Simulation summary

| Formula | Symmetry | System | Method | Result |
|---|---|---|---|---|
| Ti4CN | No. 12 | (100) facet, slab thickness = 4.5 Å | DFT (PBE) | mean distance to the nearest neighbour 2.114 Å; distance between the film's outermost nuclei 2.651 Å; shortest distance between two atoms 2.100 Å |
| Ba2Te3 | No. 109 | (110) facet, slab thickness = 7.0 Å | DFT (PBE) | mean distance to the nearest neighbour 3.158 Å; distance between the film's outermost nuclei 5.899 Å; shortest distance between two atoms 2.789 Å |
| Ni2Ge | No. 62 | (001) facet, slab thickness = 14.5 Å | DFT (PBE) | mean distance to the nearest neighbour 2.394 Å; distance between the film's outermost nuclei 13.30 Å; shortest distance between two atoms 2.256 Å |
| PbSnTe2 | P4/mmm | (110) surface, 12.7 Å film | r2SCAN meta-GGA | mean distance to the nearest neighbour 2.996 Å; distance between the film's outermost nuclei 9.891 Å; shortest distance between two atoms 2.929 Å |
| MgTe | No. 186 | (10-10) facet, slab thickness = 12.0 Å | DFT (PBE) | mean distance to the nearest neighbour 2.747 Å; distance between the film's outermost nuclei 11.25 Å; shortest distance between two atoms 2.641 Å |
| NaAg4Br5 | C2/m | (100) surface, 6.0 Å film | DFT (PBE) | mean distance to the nearest neighbour 2.653 Å; distance between the film's outermost nuclei 4.217 Å; shortest distance between two atoms 2.615 Å |
| WTiN | No. 156 | (11-20) facet, slab thickness = 4.5 Å | DFT (PBE) | mean distance to the nearest neighbour 1.997 Å; distance between the film's outermost nuclei 2.963 Å; shortest distance between two atoms 1.923 Å |
| wurtzite GaN | No. 186 | (10-10) facet, slab thickness = 13.9 Å | DFT (PBE) | mean distance to the nearest neighbour 1.923 Å; distance between the film's outermost nuclei 12.06 Å; shortest distance between two atoms 1.829 Å |
| Sn2CuLi | No. 164 | (11-20) facet, slab thickness = 6.4 Å | DFT (PBE) | mean distance to the nearest neighbour 2.660 Å; distance between the film's outermost nuclei 4.530 Å; shortest distance between two atoms 2.615 Å |
| Al2NiTa | No. 119 | (100) facet, slab thickness = 3.7 Å | DFT-LDA | mean distance to the nearest neighbour 2.494 Å; distance between the film's outermost nuclei 2.795 Å; shortest distance between two atoms 2.458 Å |
| TaSe2 | P63/mmc | sheet, 4 layers | PBE+D3(BJ) | mean distance to the nearest neighbour 2.594 Å; height between the outermost atoms 21.97 Å; mean spacing of the layers 6.198 Å |
| TaInSe2 | P-6m2 | (11-20) surface, 8.5 Å film | DFT (PBEsol) | mean distance to the nearest neighbour 2.628 Å; distance between the film's outermost nuclei 7.245 Å; shortest distance between two atoms 2.444 Å |
| ZnCdS2 | No. 156 | (11-20) facet, slab thickness = 4.0 Å | DFT (PBE) | mean distance to the nearest neighbour 2.326 Å; distance between the film's outermost nuclei 2.543 Å; shortest distance between two atoms 2.273 Å |
| GaInN2 | No. 160 | (11-20) facet, slab thickness = 10.2 Å | DFT (PBE) | mean distance to the nearest neighbour 1.981 Å; distance between the film's outermost nuclei 8.916 Å; shortest distance between two atoms 1.877 Å |
| Sb2POCl | No. 129 | (100) facet, slab thickness = 7.8 Å | DFT (PBEsol) | mean distance to the nearest neighbour 2.394 Å; distance between the film's outermost nuclei 6.918 Å; shortest distance between two atoms 1.996 Å |
| AlIn2N3 | No. 36 | (100) facet, slab thickness = 10.2 Å | DFT (PBEsol) | mean distance to the nearest neighbour 1.965 Å; distance between the film's outermost nuclei 8.287 Å; shortest distance between two atoms 1.877 Å |